DFT results

compound, case, theory, remark, result
H:Si(001)-2×1, "band of the Ge-B stretch of BH2 bonded to two Ge (mixed with the skeletal bend at GeH bonded to B, Ge and two Si; the higher in wavenumber of 2 such; one mode per cell) at the reacting site after the step BH3(g) + H* → BH2* + H2(g) (at a surface Ge atom next to Ge), computational cell 2.4 nm² in area", r2SCAN+rVV10, the product may have lower forms, harmonic wavenumber 600 cm^-1; harmonic band position after H → D exchange 518 cm^-1
amorphous SiO2 with 4.1 OH per nm², "band of the bend of OH bonded to Si (mixed with the Si-O stretch of OH bonded to Si; motion of the slab's own bonds; the 2nd highest in wavenumber of 4 such; one mode per cell) at the reacting site before the step O-H* + SiMe3(NMe2) → O-SiMe2(NMe2)* + CH4, 1.5 nm² cell", rev-vdW-DF2, "such values missed their lab check in r2SCAN+rVV10; one small patch, and a learned potential made the glass", harmonic wavenumber 1039 cm^-1